At the r2SCAN level, Ba₂TmRuO₆ (Fm-3m) shows a single-axis rms displacement u_rms (Ba, 0 K) of 0.036 Å, a single-axis rms displacement u_rms (Tm, 0 K) of 0.028 Å, a single-axis rms displacement u_rms (Ru, 0 K) of 0.028 Å and a single-axis rms displacement u_rms (O, 0 K) of 0.060 Å. At the r2SCAN level, C49 hafnium disilicide (Cmcm) shows a single-axis rms displacement u_rms (Hf, 0 K) of 0.028 Å and a single-axis rms displacement u_rms (Si, 0 K) of 0.047 Å. According to r²SCAN+rVV10, CrPS4 (C2/m) has a single-axis rms displacement u_rms (Cr, 0 K) of 0.044 Å, a single-axis rms displacement u_rms (P, 0 K) of 0.047 Å and a single-axis rms displacement u_rms (S, 0 K) of 0.053 Å. At the r2SCAN level, RuS₂ (ruthenium disulphide) (Pnnm) shows a single-axis rms displacement u_rms (Ru, 0 K) of 0.029 Å and a single-axis rms displacement u_rms (S, 0 K) of 0.041 Å. According to r2SCAN, chalcopyrite AGSe has a single-axis rms displacement u_rms (Ag, 0 K) of 0.056 Å, a single-axis rms displacement u_rms (Ga, 0 K) of 0.045 Å and a single-axis rms displacement u_rms (Se, 0 K) of 0.045 Å. At the r²SCAN+rVV10 level, BiGaAlSe₄ (P4/nnc) shows a single-axis rms displacement u_rms (Bi, 0 K) of 0.037 Å, a single-axis rms displacement u_rms (Ga, 0 K) of 0.045 Å, a single-axis rms displacement u_rms (Al, 0 K) of 0.053 Å and a single-axis rms displacement u_rms (Se, 0 K) of 0.045 Å. According to r²SCAN+rVV10, CsCuS₄ (P2₁2₁2₁) has a single-axis rms displacement u_rms (Cs, 0 K) of 0.050 Å, a single-axis rms displacement u_rms (Cu, 0 K) of 0.052 Å and a single-axis rms displacement u_rms (S, 0 K) of 0.058 Å. At the r2SCAN level, Rh3VS4 (P-43m) shows a single-axis rms displacement u_rms (Rh, 0 K) of 0.045 Å, a single-axis rms displacement u_rms (V, 0 K) of 0.039 Å and a single-axis rms displacement u_rms (S, 0 K) of 0.052 Å. At the r²SCAN+U level, MgMn₅O₈ (I-4m2) shows a single-axis rms displacement u_rms (Mg, 0 K) of 0.050 Å, a single-axis rms displacement u_rms (Mn, 0 K) of 0.040 Å and a single-axis rms displacement u_rms (O, 0 K) of 0.054 Å. At the r2SCAN level, AgCu₂SbSe₄ (I-42m) shows a single-axis rms displacement u_rms (Ag, 0 K) of 0.055 Å, a single-axis rms displacement u_rms (Cu, 0 K) of 0.057 Å, a single-axis rms displacement u_rms (Sb, 0 K) of 0.039 Å and a single-axis rms displacement u_rms (Se, 0 K) of 0.046 Å. According to r²SCAN+U, inverse spinel nickel gallate (P4₁22) has a single-axis rms displacement u_rms (Ni, 0 K) of 0.037 Å, a single-axis rms displacement u_rms (Ga, 0 K) of 0.035 Å and a single-axis rms displacement u_rms (O, 0 K) of 0.050 Å. According to r2SCAN, Ag₂Zn(CO₃)₂ (R-3) has a single-axis rms displacement u_rms (Ag, 0 K) of 0.048 Å, a single-axis rms displacement u_rms (Zn, 0 K) of 0.045 Å, a single-axis rms displacement u_rms (C, 0 K) of 0.054 Å and a single-axis rms displacement u_rms (O, 0 K) of 0.065 Å. According to r²SCAN+rVV10, NaTlAc₂Te₄ (P2/m) has a single-axis rms displacement u_rms (Na, 0 K) of 0.089 Å, a single-axis rms displacement u_rms (Tl, 0 K) of 0.044 Å, a single-axis rms displacement u_rms (Ac, 0 K) of 0.036 Å and a single-axis rms displacement u_rms (Te, 0 K) of 0.042 Å. At the r2SCAN level, ordered Ba₀.₅Sr₀.₅Al₂O₄ (Imm2) shows a single-axis rms displacement u_rms (Ba, 0 K) of 0.040 Å, a single-axis rms displacement u_rms (Sr, 0 K) of 0.040 Å, a single-axis rms displacement u_rms (Al, 0 K) of 0.043 Å and a single-axis rms displacement u_rms (O, 0 K) of 0.059 Å. At the r2SCAN level, orthorhombic MnCoSi (Pnma) shows a single-axis rms displacement u_rms (Mn, 0 K) of 0.042 Å, a single-axis rms displacement u_rms (Co, 0 K) of 0.037 Å and a single-axis rms displacement u_rms (Si, 0 K) of 0.045 Å. According to r2SCAN, Li₄Zn(NH₂)₆ (C222₁) has a single-axis rms displacement u_rms (Li, 0 K) of 0.088 Å, a single-axis rms displacement u_rms (Zn, 0 K) of 0.052 Å, a single-axis rms displacement u_rms (N, 0 K) of 0.072 Å and a single-axis rms displacement u_rms (H, 0 K) of 0.156 Å. According to r²SCAN+rVV10, herzenbergite (tin(II) sulfide) has a single-axis rms displacement u_rms (Sn, 0 K) of 0.044 Å and a single-axis rms displacement u_rms (S, 0 K) of 0.056 Å. At the r2SCAN level, La₂EuS₄ (I-42d) shows a single-axis rms displacement u_rms (La, 0 K) of 0.036 Å, a single-axis rms displacement u_rms (Eu, 0 K) of 0.037 Å and a single-axis rms displacement u_rms (S, 0 K) of 0.052 Å. At the r2SCAN level, K₂ScSi₄O₁₀F (I4/m) shows a single-axis rms displacement u_rms (K, 0 K) of 0.060 Å, a single-axis rms displacement u_rms (Sc, 0 K) of 0.040 Å, a single-axis rms displacement u_rms (Si, 0 K) of 0.042 Å, a single-axis rms displacement u_rms (O, 0 K) of 0.062 Å and a single-axis rms displacement u_rms (F, 0 K) of 0.070 Å. At the r2SCAN level, Ba4Cu2Sc2O9 (Fmmm) shows a single-axis rms displacement u_rms (Ba, 0 K) of 0.037 Å, a single-axis rms displacement u_rms (Cu, 0 K) of 0.042 Å, a single-axis rms displacement u_rms (Sc, 0 K) of 0.041 Å and a single-axis rms displacement u_rms (O, 0 K) of 0.064 Å. According to r²SCAN+rVV10, TeSe₂ (P2₁) has a single-axis rms displacement u_rms (Te, 0 K) of 0.045 Å and a single-axis rms displacement u_rms (Se, 0 K) of 0.051 Å. At the r2SCAN level, CuIn₂PS₂ (I-4m2) shows a single-axis rms displacement u_rms (Cu, 0 K) of 0.056 Å, a single-axis rms displacement u_rms (In, 0 K) of 0.041 Å, a single-axis rms displacement u_rms (P, 0 K) of 0.049 Å and a single-axis rms displacement u_rms (S, 0 K) of 0.051 Å. According to r2SCAN, MnAu₄ (I4/m) has a single-axis rms displacement u_rms (Mn, 0 K) of 0.047 Å and a single-axis rms displacement u_rms (Au, 0 K) of 0.034 Å. At the r2SCAN level, K2PdS2 (Immm) shows a single-axis rms displacement u_rms (K, 0 K) of 0.063 Å, a single-axis rms displacement u_rms (Pd, 0 K) of 0.039 Å and a single-axis rms displacement u_rms (S, 0 K) of 0.055 Å. At the r2SCAN level, Gd3WO6(BO3) (P63) shows a single-axis rms displacement u_rms (Gd, 0 K) of 0.031 Å, a single-axis rms displacement u_rms (W, 0 K) of 0.026 Å, a single-axis rms displacement u_rms (B, 0 K) of 0.051 Å and a single-axis rms displacement u_rms (O, 0 K) of 0.056 Å. According to r2SCAN, Mg₂PdO₄ (Cmmm) has a single-axis rms displacement u_rms (Mg, 0 K) of 0.050 Å, a single-axis rms displacement u_rms (Pd, 0 K) of 0.029 Å and a single-axis rms displacement u_rms (O, 0 K) of 0.051 Å. At the r2SCAN level, rock-salt tantalum monocarbide shows a single-axis rms displacement u_rms (Ta, 0 K) of 0.027 Å and a single-axis rms displacement u_rms (C, 0 K) of 0.049 Å. At the r2SCAN level, Na₃BiO₄ (P2/c) shows a single-axis rms displacement u_rms (Na, 0 K) of 0.065 Å, a single-axis rms displacement u_rms (Bi, 0 K) of 0.028 Å and a single-axis rms displacement u_rms (O, 0 K) of 0.057 Å. At the r²SCAN+rVV10 level, defect chalcopyrite cadmium indium telluride (I-4) shows a single-axis rms displacement u_rms (Cd, 0 K) of 0.048 Å, a single-axis rms displacement u_rms (In, 0 K) of 0.044 Å and a single-axis rms displacement u_rms (Te, 0 K) of 0.043 Å. According to r²SCAN+rVV10, PBr₇ (phosphorus heptabromide) (Pnma) has a single-axis rms displacement u_rms (P, 0 K) of 0.054 Å and a single-axis rms displacement u_rms (Br, 0 K) of 0.060 Å. At the r2SCAN level, Ba₆CeO₈ (Fm-3m) shows a single-axis rms displacement u_rms (Ba, 0 K) of 0.040 Å, a single-axis rms displacement u_rms (Ce, 0 K) of 0.031 Å and a single-axis rms displacement u_rms (O, 0 K) of 0.067 Å. According to r²SCAN+rVV10, KZnAs (P-6m2) has a single-axis rms displacement u_rms (K, 0 K) of 0.064 Å, a single-axis rms displacement u_rms (Zn, 0 K) of 0.047 Å and a single-axis rms displacement u_rms (As, 0 K) of 0.047 Å.